DFT results

compound & space group & system & theory & remark & result \\
\hline
SrNiCuZn & #160 & - & PBEsol & - & V/N 19.4 Å³/atom \\
In4S3 & #166 & - & LDA & doubtful & DOS within ~0.2 eV of EF 0.398 states/eV per atom \\
CaMgO2 & #59 & +1.6% biaxial strain in the (001) plane & r2SCAN & - & strain energy 5.253 meV atom⁻¹; half-trace of the in-plane stress tensor (compression negative) 4.441 GPa \\
Al5P2As2Bi & R3m & -0.5% biaxial strain in the (0001) plane & HSEsol & - & V/N 22.9 Å³/atom \\
BaPdO3 & #186 & - & SCAN+rVV10 & - & calculated band gap 1.99 eV \\
L12 AlCu3 & - & - & SevenNet-0 (machine-learned potential) & - & V/N 12.5 Å³/atom \\
VNb2C2 & R-3m & - & MACE-MPA-0 (machine-learned potential) & - & G_VRH 117.9 GPa; modulus of elasticity (Hill average) 310.3 GPa; stiffness matrix element C11 492.4 GPa; stiffness matrix element C12 196.5 GPa; stiffness matrix element C13 168.6 GPa; stiffness matrix element C33 477.6 GPa \\
InAlPAs & Pmm2 & - & r2SCAN & - & V/N 24.2 Å³/atom \\
LiAsF6 & Fm-3m & - & HSE06 & - & calculated band gap 8.17 eV \\
InGa3Sb3As & #25 & - & r2SCAN+SOC & doubtful: it includes the strain energy of another functional's geometry & heat of formation -0.25 eV/atom \\
CuCl3 & #12 & - & PBEsol+SOC & not the ground state & largest atomic spin magnetic moment 0.684 Bohr magnetons; maximum absolute m_orb over all atomic sites 0.053 Bohr magnetons \\
HfTh2O3I6 & Cm & - & LDA & - & mh* (harmonic average over directions) 0.406 m0; E_mix (ref. ThOI2 and HfOI2, both R3m) 16.86 meV atom⁻¹ \\
TiRhAg & #15 & - & SG4 & - & calculated band gap 0.00 eV \\
LaInSe2 & Pmn21 & - & PET-OMat-S (machine-learned potential) & - & V/N 27.4 Å³/atom \\
TiAuZn2 & #123 & - & PBEsol & - & V/N 15.2 Å³/atom \\
Al2PAs & R3m & +2.25% biaxial strain in the (0001) plane & r2SCAN & - & strain energy 12.32 meV atom⁻¹; half-trace of the in-plane stress tensor (compression negative) 3.933 GPa \\